| Formula | Case | Functional | Remark | Isotropic component of the phosphorus-31 hyperfine tensor [MHz] | Dipolar ³¹P hyperfine coupling T (A∥ = A_iso + 2T) [MHz] |
|---|---|---|---|---|---|
| cubic GaP | complex of a gallium vacancy defect and interstitial hydrogen, charge 0, spin 1, about C3v symmetry, nucleus: P with 3 Ga at 2.34 to 2.36 Å, with the most spin, mean of 3 alike | DD-PBE0 on HSE06 geometries | the isotropic part lacks core polarization | 176 | 68.1 |